Simulation summary

HSE06 ΔSCF on r²SCAN+rVV10 geometries run on hydroxylated anatase TiO2 (001) facet with 4.7 singly coordinated OH groups per nm², surface Ti atom (bonded to 5 O, and to I of the adsorbate; 1.6 Å below the adsorbate-free surface's top heavy atom; one of 3 alike) beside intact adsorbed HfI4, θ = 0.78 nm⁻² (remark: its lab check passed, but had no case like this; the real surface's full reconstruction is left out; its calibration, in a metal, may not carry over; less sure, as electrons probably drifted into a level that the hole pulls down; less sure for a transition metal in a compound) finished: core-level Ti 2p3/2 binding energy (from the vacuum level of the adsorbate-free surface, calibrated to one measured line) = 463.39 eV
PBEsol ΔSCF on r²SCAN+rVV10 geometries run on bare, unpassivated (100) TiN, surface Ti atom (bonded to 5 N, and to Cl of the adsorbate; 0.1 Å below the adsorbate-free surface's top heavy atom; one of 2 alike) beside the adsorbed product of the step BCl3 → BCl2* + Cl*, θ = 0.86 nm⁻² (remark: its lab check passed, but had no case like this; its calibration, in a metal, may not carry over; the product may have lower forms) finished: core-level Ti 2p3/2 binding energy (from the Fermi level, calibrated to one measured line) = 454.80 eV